DFT results

When rhombohedral Ra3B2Se6 (R-3c) is calculated with r2SCAN+rVV10 with independent particles and HSE06's gap, at 589 nm, the birefringence Δn at 589 nm for a photon energy below the direct gap is 0.402 and the refractive index at 589 nm (for photon energies below the direct gap) is 2.30. When Rh2BeH2 (I4/mmm) (element: H) is calculated with PBEsol, harmonic, the lowest non-acoustic phonon frequency at Γ using the PBEsol functional (negative values denote imaginary modes) is 96 cm-1, the PBEsol maximum zone-center phonon frequency without the nonanalytic term is 900 cm-1, the lowest phonon frequency at cell-doubling q-points (PBEsol, negative if imaginary) is 65 cm-1, the most negative phonon frequency (PBEsol, 0 if no imaginary modes) is 0 cm-1, the maximum phonon frequency (PBEsol) is 913 cm-1 and the centroid of the PBEsol phonon density of states is 393 cm-1. We ran r2SCAN on tetragonal V2Al (I4/mmm) and found that its total magnetic moment per atom is 0.00 μB/atom. When alpha-iodic acid is calculated with HSE06 with spin-orbit coupling, the HSE06+SOC band gap indirectness (E_dir − Eg) is 0.09 eV and the valley splitting at the valence band maximum (HSE06) is 40 meV. When PbTeO3 (P21/m) is calculated with rev-vdW-DF2, the heat of formation is -1.18 eV/atom. When hexagonal RbHgBi (P6_3/mmc) is calculated with r2SCAN+rVV10, the heat of formation is -0.38 eV/atom. We ran G0W0 with the Bethe-Salpeter equation (from r2SCAN) on monoclinic Sr(SCN)2 (strontium thiocyanate) (C2/m) and found that its calculated optical band gap (G0W0-BSE) is 4.60 eV, its lowest G₀W₀-BSE excitation energy at Q = 0 is 4.70 eV and its calculated exciton binding energy Eb accounted for in the optical band gap is 1.37 eV. We ran r2SCAN on ScIr3B2 (P6/mmm) and found that its bandwidth of hyperbolic dispersion is 0.00 eV, its C* is 1, its perceptual lightness L* is 73, its a* value is 0.00, its b* is -1 and its minimum plasma energy over polarizations is 3.71 eV.